r2SCAN ΔSCF predicts that an O atom (neighbours Ga at 1.90 Å (which has 4 O), Ga at 1.98 Å (5 O), In at 2.20 Å (5 O), In at 2.23 Å (5 O); 2.24 Å from the defect) at an O vacancy (charge +2; the missing O was bonded to 3 In; nearest metals In at 1.9 Å, In at 2.3 Å, In at 2.3 Å, Ga at 3.0 Å and Ga at 3.5 Å) in a-InGaZnO$_{4}$ obtained at a quenching rate of 3 K ps⁻¹ (remark: not checked against measurements; a learned potential made the glass; without the cell's charged background, about 0.2 eV higher per unit of positive charge) has a core-level O 1s binding-energy shift (relative to its element's mean in the defect-free film) of 0.87 eV.